Calculated properties

AlInPSb (space group R3m), neutral indium vacancy defect, periodic cell with 28 atoms | B3LYP (remark: doubtful) | total spin magnetic moment of the cell 3 Bohr magnetons
TaMo₂WN₄ (space group P6̄m2), neutral tungsten on the molybdenum site, 32-atom supercell, elemental reference states | DFT (LDA) (remark: doubtful: it includes the strain energy of another functional's geometry) | defect formation energy 0.47 eV
Cd5SeTe4 (space group R3m) | SevenNet-l3i5 (machine-learned potential) | bulk elastic modulus 36 GPa
Na₂KSbS₄ (space group I4̄2m), (0 0 1)-oriented surface, 3.9 Å thick layer | DFT (PBE) (remark: doubtful: it includes the strain energy of another functional's geometry) | surface energy per unit area 0.20 J/m2
TiS₂ (space group P3̄m1), 2D sheet, 2-layer stack | DFT (LDA) | workfunction 5.96 eV
TiN, sulfur atom occupying a nitrogen lattice site, site fraction 1/16 | PBE+rVV10L | density of states N(E) averaged over approximately E_F ± 0.4 eV 0.414 states/eV per atom
Sn₂InAg₇Au₂ (space group Amm2) | DFT (PBE) (remark: doubtful: it includes the strain energy of another functional's geometry) | ΔH_f 0.06 eV atom⁻¹
Ga₄PAsSb₂ (space group Cm), (0 1 0)-oriented surface, 4.1 Å thick layer | DFT (PBEsol) | theoretical E_gap 1.26 eV
FeW3 (space group Fm-3m), (110) surface, 8.7 Å film | DFT (PBE) | net magnetic moment μ 0.46 μB per atom
ordered Ga₀.₂₅Al₀.₇₅As (space group C2/m), selenium atom occupying an arsenic lattice site (next to 3 Al and 3 Ga), 25% Se doping, -1.2% biaxial strain in the (112̄0) plane | DFT (PBEsol) | density of states N(E) averaged over approximately E_F ± 0.4 eV 0.186 states/eV per atom
Y₂CH₂ (space group P3̄m1), (112̄0)-oriented surface, 3.6 Å thick layer | DFT (PBEsol) | theoretical lowest direct band-gap energy E_dir 0.900 eV
2H-ZnS, (101̄0)-oriented surface, 9.8 Å thick layer | PET-OMat-S (machine-learned potential) | surface energy per unit area 0.38 J/m2